## PrB₆ (Pm-3m, cubic)
DFT-r2SCAN results
ΔEf: -0.56 eV/atom

## Na₂Li₂Cu₄S₅ (I-4m2, tetragonal)
r2SCAN, from the optical spectrum results
plasma frequency ωp of the free electrons: 2.40 eV

## NaBaRhH₆ (F-43m, cubic)
DFT-r2SCAN results
magnetic moment per atom: 0.00 Bohr magnetons per atom

## MgMnI5 (Cm)
r2SCAN+rVV10 results
volume: 34.5 Å³/atom

## Bi₄SiTe₅ (I4/m, tetragonal)
r2SCAN, from the optical spectrum results
plasma frequency ωp of the free electrons: 7.50 eV

## CsNaCdO₂ (I-4m2, tetragonal)
DFT-r2SCAN results
D_calc: 5.11 g/cm^3
cohesive energy: 2.96 eV/atom

## Mg₃TeO₆ (R3, rhombohedral)
DFT-r2SCAN results
hole effective mass in the heaviest direction: 7.179 mₑ
vertical energy spacing from the valence band edge to the next band below: 0.16 eV

## Pd3TlH (Pm-3m)
DFT-r2SCAN results
D_calc: 12.72 g/cm^3
energy above the lowest-energy combination of other phases: -36 meV/atom
cohesive energy: 3.63 eV/atom
Fermi-level density of states: 0.08 per eV per atom

## Sr₂MgWO₆ (Fm-3m, cubic)
DFT-r2SCAN results
D_calc: 6.43 g/cm^3
cohesive energy: 6.04 eV/atom

## TlAlSe₂ (I4/mcm, tetragonal)
DFT-r2SCAN results
CBM effective mass: 0.30 mₑ

## BaZn₂N₂ (I4/mcm, tetragonal)
DFT-HSE06 results
calculated E_gap: 1.66 eV

## SrPd₂Si₂ (P4/nmm, tetragonal)
DFT-r2SCAN results
volume: 18.5 Å³/atom

## La₃MgO₄N (P4/mmm, tetragonal)
DFT-HSE06 results
volume: 14.6 Å³/atom

## Li₇Ge₂ (Cmmm, orthorhombic)
DFT-r2SCAN results
magnetic moment per atom: 0.00 Bohr magnetons per atom

## Li2BaS2 (I4/mmm)
DFT-HSE06 results
calculated E_gap: 2.93 eV

## Cu2ICl (I-42d)
r2SCAN+rVV10 results
magnetic moment per atom: 0.00 Bohr magnetons per atom